DFT-HSE06 predicts that a defect pair of a nitrogen-for-oxygen substitution and a silicon-for-hafnium substitution in monoclinic hafnium(IV) oxide (charge +2, spin 1/2, on the O site with 3 Hf at a mean 2.08 Å, about C1 symmetry, nucleus: Hf with 6 O at 2.04 to 2.24 Å and 1 N at 2.22 Å, 2.22 Å from the atom with the most spin) (remark: the isotropic part lacks core polarization) has an isotropic ¹⁷⁷Hf hyperfine coupling a of -10.5 MHz and an axial ¹⁷⁷Hf hyperfine coupling b (A∥ = a + 2b) of -0.61 MHz.
DFT-HSE06 gives a defect pair of a hydrogen interstitial and an oxygen self-interstitial in hafnium zirconate [Pc] (polar orthorhombic phase, Hf and Zr in alternate (001) planes, charge 0, spin 1/2, about C1 symmetry, nucleus: Hf with 7 O at 2.02 to 2.25 Å, 2.08 Å from the atom with the most spin) (remark: this charge is never the stable one; the isotropic part lacks core polarization) an isotropic ¹⁷⁷Hf hyperfine coupling a of -23.2 MHz and an axial ¹⁷⁷Hf hyperfine coupling b (A∥ = a + 2b) of -0.57 MHz.